crystal, symmetry, functional, result
Cu3Ni4V, "I4/mmm, tetragonal", r2SCAN, ⟨V_Bader⟩(V) 9.1 Å3; ⟨V_Bader⟩(Ni) 11.5 Å3; ⟨V_Bader⟩(Cu) 11.1 Å3
Al3OsY10, "P6_3/mmc, hexagonal", r2SCAN, ⟨V_Bader⟩(Y) 22.8 Å3; ⟨V_Bader⟩(Os) 39.3 Å3; ⟨V_Bader⟩(Al) 36.6 Å3
PaCe3K4S8, "R-3m, rhombohedral", r2SCAN+rVV10, ⟨V_Bader⟩(K) 21.0 Å3; ⟨V_Bader⟩(Ce) 21.0 Å3; ⟨V_Bader⟩(Pa) 21.3 Å3; ⟨V_Bader⟩(S) 33.9 Å3
V5Ge2As, "I4/mcm, tetragonal", r2SCAN, ⟨V_Bader⟩(V) 11.3 Å3; ⟨V_Bader⟩(Ge) 17.0 Å3; ⟨V_Bader⟩(As) 19.6 Å3
Ba2ZnSn7, P-4m2, r2SCAN, ⟨V_Bader⟩(Ba) 30.5 Å3; ⟨V_Bader⟩(Zn) 24.6 Å3; ⟨V_Bader⟩(Sn) 32.6 Å3
CuGd, "Pm-3m, cubic", r2SCAN, ⟨V_Bader⟩(Gd) 19.2 Å3; ⟨V_Bader⟩(Cu) 23.3 Å3
Hf4C2SbS, "P-6m2, hexagonal", r2SCAN, ⟨V_Bader⟩(Hf) 12.8 Å3; ⟨V_Bader⟩(C) 14.6 Å3; ⟨V_Bader⟩(Sb) 27.4 Å3; ⟨V_Bader⟩(S) 20.8 Å3
K2HF, "R-3m, rhombohedral", r2SCAN, ⟨V_Bader⟩(K) 21.6 Å3; ⟨V_Bader⟩(H) 19.5 Å3; ⟨V_Bader⟩(F) 18.8 Å3